First-principles data

TaWSSe3 in P3m1, neutral Se antisite on the S site (Se(S)), supercell of 24 atoms / optB88-vdW / density of states within about 0.4 eV of the Fermi level 0.361 states/eV per atom
ordered Si0.5Sn0.5 in R-3m, Al atom occupying a Sn lattice site (Al(Sn)), 25% Al doping / LDA / density of states within about 0.4 eV of the Fermi level 0.239 states/eV per atom
VO2(B) in C2/m / PBE / density of states within about 0.4 eV of the Fermi level 0.413 states/eV per atom / spin polarisation near the Fermi level 92.31 % / largest spin moment on one atom 0.895 μB
Hf2TiCN2 in I4mm, W substituting for Ti, 1 in 5 / PBE / density of states within about 0.4 eV of the Fermi level 0.304 states/eV per atom
Sr2ZrRuO6 in I4/m / PBEsol / density of states within about 0.4 eV of the Fermi level 0.295 states/eV per atom / spin polarisation near the Fermi level -59.88 % / largest spin moment on one atom 1.387 μB
BiPd in P63/mmc / PBE / density of states within about 0.4 eV of the Fermi level 0.506 states/eV per atom
TiTaSi2 in R-3m / MS2 / density of states within about 0.4 eV of the Fermi level 0.532 states/eV per atom
rock-salt HfN in Fm-3m / r2SCAN / density of states within about 0.4 eV of the Fermi level 0.301 states/eV per atom
TaMoS4, Sb atom occupying a Mo lattice site (Sb(Mo)) in a sheet, 25% Sb doping / PBEsol / density of states within about 0.4 eV of the Fermi level 0.320 states/eV per atom
ordered Sn0.125Ge0.625Si0.25 in P3m1, neutral vacant Ge site (Vac(Ge)) (site 2 of 5), supercell of 32 atoms / PBEsol / density of states within about 0.4 eV of the Fermi level 0.079 states/eV per atom
LaPd2In in P63/mmc, Pb atom occupying an In lattice site (Pb(In)), on 1 of 8 sublattice sites / r2SCAN+rVV10 / density of states within about 0.4 eV of the Fermi level 0.506 states/eV per atom
W2GeSi3 in Aem2 / LDA / density of states within about 0.4 eV of the Fermi level 0.151 states/eV per atom
ScLiSn in F-43m / revPBE / density of states within about 0.4 eV of the Fermi level 0.229 states/eV per atom
Nb2W2S3Se5 in P3m1, neutral vacant Nb site (Vac(Nb)) (next to 6 Se), supercell of 36 atoms / PBE+D3(BJ) / density of states within about 0.4 eV of the Fermi level 0.346 states/eV per atom
Bi3Se4, Cl substituting for Se (6-fold site) in a sheet, 1 in 16 / r2SCAN (remark: doubtful) / density of states within about 0.4 eV of the Fermi level 0.251 states/eV per atom
SrZrAs2 in R-3m, neutral Zr-on-Sr antisite, 28-atom cell / LDA / density of states within about 0.4 eV of the Fermi level 0.252 states/eV per atom
Al4Hf2C5 in R-3m, N atom occupying a C lattice site (N(C)) (next to 6 Hf), 20% N doping / r2SCAN / density of states within about 0.4 eV of the Fermi level 0.102 states/eV per atom
TiPtS2Se2 in P-3m1 / PBE / density of states within about 0.4 eV of the Fermi level 0.402 states/eV per atom
Fe2AsCl, Te atom occupying a Cl lattice site (Te(Cl)) in a sheet, 25% Te doping / WC / density of states within about 0.4 eV of the Fermi level 0.559 states/eV per atom / spin polarisation near the Fermi level 23.98 % / net spin moment of the cell 17.65 μB / largest spin moment on one atom 2.357 μB
In2Al2N3P in Pmm2, Zn atom occupying an Al lattice site (Zn(Al)) (next to 2 N), on 1 of 8 sublattice sites / optB88-vdW / density of states within about 0.4 eV of the Fermi level 0.088 states/eV per atom
TiNbCN in P3m1, Mo atom occupying a Ti lattice site (Mo(Ti)), on 1 of 9 sublattice sites / LDA / density of states within about 0.4 eV of the Fermi level 0.350 states/eV per atom
Li2AuP in P-3m1, +1.2% biaxial strain in the (0001) plane, indexed on the ordered cell / PBE+D3(BJ) / density of states within about 0.4 eV of the Fermi level 0.076 states/eV per atom
Zr3Ti2Si3 in P63/mcm, neutral vacant Zr site (Vac(Zr)), supercell of 32 atoms / r2SCAN / density of states within about 0.4 eV of the Fermi level 0.587 states/eV per atom
Zr2CN in P4/mmm, Hf atom occupying a Zr lattice site (Hf(Zr)) (next to 5 C and 1 N), 8.33% Hf doping / PBEsol / density of states within about 0.4 eV of the Fermi level 0.247 states/eV per atom